Computed values

YScTi4Co2 (Pm, #6), under 2.5 GPa pressure / r²SCAN / maximum first-shell bond length around titanium: 2.408 Å / ΔV/V_0: -2.567 %
C7H8O2Te (P-1), -0.75% uniaxial strain along [010] / HSE06+D3 / calculated bandgap energy: 3.0 eV
PdNi6Au3Sn2 (P-3m1, #164) / rMS-RPBEl / electronic DOS in a window of about ±0.4 eV centered on the Fermi energy: 0.719 states/eV per atom
ZrWSe4 (P2/m, #10) / r2SCAN+rVV10 / E_f: -0.9 eV/atom
Sc2Se3 (Fddd), +2% biaxial strain in the (001) plane, other dimensions held / HSE06 / calculated E_g^dir: 1.584 eV / strain energy E_s: 6.610 meV/atom / mean biaxial stress (tension positive): 2.189 GPa [experiment: unstrained Sc2Se3 (Fddd): band gap = 2.13 eV]
ZrS2 (R-3m) / r2SCAN+D3(BJ) / calculated E_g^dir: 1.838 eV
InB3N4 (Cm, #8) / r²SCAN / calculated bandgap energy: 0.5 eV
Sb2O2Se (Immm) / HSE06 (remark: doubtful: it includes the strain energy of another functional's geometry) / E_f: -0.6 eV/atom
Y2Co4Si3P (P4mm, #99), non-spin-polarized / PBEsol / volume per atom: 14 Å3/atom
Ni2CoCuIn2 (P3m1, #156) / PBEsol / E_f: 0.0 eV/atom
RuCu3Al4 (P4/mmm, #123) / MACE-MPA-0 (machine-learned potential) / bulk modulus B: 141 GPa
MnFe11Ag4Pd2Ni2 (I4mm, #107) / BEEF-vdW / electronic DOS in a window of about ±0.4 eV centered on the Fermi energy: 0.949 states/eV per atom / spin polarization P close to the Fermi level: -47.34 % / highest spin moment of any atom: 3.269 Bohr magnetons